Calculated properties

formula & symmetry & expt. & functional & result \\
\hline
CaMgZnN₂ & P3m1 & - & r²SCAN & cell volume per atom 12.6 Å3/atom \\
Ge₄Ir₆As₄S₉ & Cmc2₁ & - & r²SCAN & magnetic moment 0.00 Bohr magnetons per atom \\
NaAlSi3O8 & Pc & NaAlSi3O8 (low albite, P-1): formation enthalpy = -3935.1 kJ/mol (298 K, from the elements, adjusted for consistency with phase equilibria) & r²SCAN & enthalpy of formation -3.01 eV/atom \\
ThIrP & P3m1 & - & r²SCAN & enthalpy of formation -1.38 eV/atom \\